Calculated properties

## BaSn2O3 (Pnna)
r2SCAN shifted to the HSE06 gap results
theoretical onset above band gap: 0.48 eV
onset of direct absorption at 10 per μm: 2.48 eV
direct absorption at 589 nm: 2.3 per μm
efficiency of an ideal solar cell 0.5 μm thick by direct absorption: 16.5 %

## Sr$_2$Ti$_7$O$_{16}$ (#148)
r²SCAN results
mean Bader basin volume (Sr): 15.2 Å³
mean Bader basin volume (Ti): 6.9 Å³
mean Bader basin volume (O): 11.8 Å³